Simulation summary

r²SCAN+rVV10 run on AlN(0001) with 3/4 ML NH2 and 1/4 ML NH3 on the top-layer Al atoms, reaction N-H* + HfI4 → N-HfI3* + HI, 1.00 nm² surface unit cell (remark: this method missed its lab check on barriers; the polar slab has an unscreened field) finished: energy barrier with respect to the adsorbed state = 0.50 eV, ETS − E(separated reactants) = -1.19 eV
B2GP-PLYP-D3(BJ)//ωB97X-D3(BJ) run on gaseous RuCl(CO), name: carbonylchlororuthenium (remark: not checked against measurements; a ground state's spin is unsure) finished: ionisation energy (vertical) = 9.40 eV, ionization energy (adiabatic) = 8.60 eV, electron affinity (vertical) = 2.46 eV, adiabatic EA = 2.70 eV
r²SCAN+rVV10 run on free monolayer of MoS2, with one top S in 16 missing (remark: a thin slab's edges, which may be those of its other face) finished: E_VBM − E_vac = -6.02 eV, conduction band minimum relative to the vacuum level = -4.85 eV
rev-vdW-DF2 run on H_ad–Ti_W complex, free-standing 2H-phase WS2 single layer (remark: the same atoms are lower as another defect; such values missed their lab check) finished: (0/-) charge transition level above the VBM = 0.65 eV, (0/-) charge transition level below the CBM = 1.22 eV, (0/-1) charge transition level relative to the vacuum level = -5.28 eV
B2GP-PLYP-D3(BJ)//ωB97X-D3(BJ) run on the gas-phase dissociation ZnH(NH2) → ZnH + NH2 (remark: not checked against measurements) finished: BDE(0 K) = 3.60 eV
B2GP-PLYP-D3(BJ)//ωB97X-D3(BJ) run on the gas-phase ion-pair formation e⁻ + Mo(PhEt)(CO) → Mo(PhEt)⁻ + CO⁺ + e⁻, PhEt: ethylbenzene (remark: not checked against measurements) finished: thermodynamic threshold energy at 0 K = 15.62 eV
HSE06 on r²SCAN geometries run on amorphous Ga-Zn oxide (Ga:Zn = 5:1), Ga atom (bonded to 5 O; to 4 O without the defect; 2.47 Å from the defect) at interstitial H (charge +1; as a hydroxyl; nearest metals Ga at 2.3 Å, Ga at 2.4 Å, Ga at 2.5 Å, Ga at 2.5 Å and Ga at 3.1 Å) (remark: such values missed their lab check; a learned potential made the glass) finished: ⁷¹Ga quadrupole coupling C_Q (eQV_zz/h) = 23.8 MHz
CCSD(T)//ωB97X-D3(BJ) run on formation of SiH2N(CH3)2 and H2 from SiH3N(CH3)2 and a free H atom via gas-phase abstraction (remark: the same calculation in ωB97M-V missed its lab check on activation energies) finished: ΔH‡(298 K) relative to separated reactants on the doublet surface = 10.1 kJ/mol
CCSD(T)//ωB97X-D3(BJ) run on SiH3⁻ formation from SiH3SiH by gas-phase DEA with loss of neutral SiH (remark: not checked against measurements) finished: thermodynamic threshold energy at 0 K = 1.24 eV
PBEsol ΔSCF on r²SCAN+rVV10 geometries run on pristine p(2×2)-reconstructed Si(100) with buckled dimers, C atom (bonded to N and 2 C; one of 2 alike) of intact adsorbed benzotriazole, at a coverage of 0.85/nm² (remark: not checked against measurements; less sure, as electrons probably drifted into a level that the hole pulls down) finished: core-level C 1s binding-energy shift (relative to C bonded to N and 2 C in gaseous benzotriazole, 1.38, 1.40 and 1.41 Å from its heavy neighbours) = -0.25 eV
HSE06-D3(BJ)//r²SCAN+rVV10 with a ωB97M-V cluster correction run on (2×1) Ge(100) with one hydrogen atom chemisorbed on each atom of the surface dimers, etch step (*Ge)2(*GeH)GeH + NH3(g) → (*Ge)(*GeH)GeH(NH2) + *GeH (NH3 breaking the Ge-Ge back bond), 1.28 nm² supercell (remark: not checked against measurements) finished: E_ads = E(surface + reactant) − E(surface) − E(reactant) = -0.29 eV, reaction energy ΔEr (product relative to isolated reactants) = 0.97 eV
rev-vdW-DF2 run on hydroxylated (101) face of α-cristobalite SiO2 with 4.9 OH nm⁻² present as single silanols, band of the rock of CH3 bonded to Si (2 modes per cell) at the reacting site after the step O-H* + SiMe2(NMe2)2 → O-SiMe(NMe2)2* + CH4, 1.6 nm² supercell (remark: such values missed their lab check in r2SCAN+rVV10; the product may have lower forms) finished: harmonic vibrational frequency (intensity-weighted average) = 793 1/cm
r²SCAN + T-matrix and Boltzmann transport run on β-Si3N4, interstitial O atom (O_i), charge state -2, free-carrier scattering neglected, defect concentration 1 × 10²⁰ cm⁻³, directionally averaged (remark: this method missed its lab check on dopants that give free carriers; the defect's scattering is probably a little low; this method makes the pure crystal's conductivity far too high) finished: lattice thermal conductivity κL at 300 K with the defect modeled as a massless force-constant perturbation = 128 W m-1 K-1
ωB97M-V//r²SCAN+rVV10 run on LaF3(0001) surface, reaction La* + 3 F* + CO(g) → La vacancy + LaF3(CO)(g) at a top La atom (originally bonded to 9 F), surface unit cell of 1.33 nm² (remark: not checked against measurements) finished: ΔE_rxn per atom removed (overall reaction) = 6.18 eV
harmonic transition-state theory on r²SCAN+rVV10//rev-vdW-DF2 run on the reaction cyclo[C(O)CCHCHCHCHCHCH]* → cyclo[C(O)CCCHCHCHCHCH]* + H* on Cu(111) (remark: the same calculation in rev-vdW-DF2 missed its lab check on barriers) finished: log10(kf/s⁻¹) at 200 °C = 0.3, log10(kf/s⁻¹) at 300 °C = 2.7, log10(kf/s⁻¹) at 400 °C = 4.4, log10 of the reverse rate coefficient in s⁻¹ per surface site at 300 °C, for unit coverages of the reacting species = 6.0
ωB97M-V//PBE0-D3(BJ) run on the gas-phase reaction SnH2(py) → SnH2 + pyridine, py: pyridine (remark: not checked against measurements) finished: bond dissociation enthalpy at 298 K = 91.2 kJ/mol, ΔGr at 298 K and 1 bar = 52 kJ/mol, ΔGr at 500 K and 1 bar = 24 kJ/mol, ΔGr at 700 K and 1 bar = -4 kJ/mol
rev-vdW-DF2 run on CH3CH* dissociation into CH3* and CH* on Ni(111) finished: C···C distance in the TS, breaking bond = 1.99 Å, absolute value of the transition-state imaginary frequency, frozen slab = 384 1/cm, q_Bader(ads) at the TS = -0.39 e, E_ZPE(TS) − E_ZPE(IS) = -0.04 eV
optB88-vdW//r²SCAN+rVV10 run on pristine Mo(110), reaction Mo(CO)6 → Mo(CO)5* + CO* at a full inhibitor layer of hexafluoroacetylacetone (enol) (bound by Hhfac → C5HO2F6* + ½ H2; 2.6 per nm²), less one molecule per cell,, 1.54 nm² surface unit cell (remark: not checked against measurements) finished: reaction energy to the adsorbed products, relative to the separated reactants = -2.76 eV
transition-state theory on ωB97M-V//r²SCAN+rVV10 run on amorphous HfO2 with 6.7 OH per nm², tetrakis(tert-butoxo)hafnium adsorbed on a full inhibitor layer of acetic acid (bound by AcOH + OH* → C2H3O2* + H2O; 6.7 per nm²), less one molecule per cell,, 1.19 nm² cell (remark: not checked against measurements; crowded by its periodic images; one patch of a glass that a learned potential made; with estimated vibrations) finished: Arrhenius activation energy of molecular desorption at 250 °C = 1.29 eV, lg(k_des/s⁻¹), molecular desorption, T = 150 °C = 6.8, lg(k_des/s⁻¹), molecular desorption, T = 250 °C = 9.8, lg(k_des/s⁻¹), molecular desorption, T = 350 °C = 11.8
RPBE run on cluster of 4 Al atoms on the bare TiN(100) surface, adsorbed without reacting with the surface (remark: the same calculation in r2SCAN+rVV10 missed its lab check) finished: energy of the heaped or upright form less the flat-lying form = 1.16 eV
r²SCAN+rVV10 run on monoclinic P21/c ZrO2 with uncompensated V_O on 4.69% of the O sites, variable-cell relaxation to zero stress, Zr32O61 supercell (remark: not checked against measurements) finished: energy relative to the polar o-phase (Pca2_1) = -24.6 meV per formula unit
LDA run on antipolar o-ZrO2 (Pbca) with 12.5% of cation sites occupied by Sc and 12.5% by Ta, no applied stress, one SQS realization with cell contents Zr24Sc4Ta4O64 (remark: not checked against measurements) finished: smallest pseudocubic lattice constant = 4.953 Å, intermediate pseudocubic lattice constant = 5.005 Å, longest pseudocubic lattice parameter = 5.180 Å
DD-PBE0 run on interstitial H in amorphous InGaZnO4 (cooled at 270 K/ps), 168-atom sample no. 2 (remark: a learned potential made the glass; not checked against measurements) finished: depth of the (+1/-1) level below the conduction band edge with each charge state at its most stable site and only the hydride counted at -1 = -0.41 eV, EC − ε(+1/-1) with each charge state at its lowest-energy site = -0.06 eV
DD-RSH-CAM run on C40 MoSi2, interstitial Ru atom (Ru_i) (remark: a lower state may be missing; this method missed its lab check) finished: maximum stable charge state, q_max = 0.00 e, minimum stable charge q_min = -2 e